DFT results

one Nb atom on substrate-free monolayer 1H-WSe2 with one vacant W site was studied in HSE06+rVV10 on r2SCAN+rVV10 geometries (remark: not checked against measurements; leaving the opening costs more), where its through-plane migration barrier across the sheet from the deepest site equals 8.29 eV.
one Pd atom on free-standing monolayer InSe with one Se vacancy in the upper face was studied in RPBE on r2SCAN+rVV10 geometries (remark: not checked against measurements), where its through-plane migration barrier across the sheet from the deepest site equals 2.18 eV.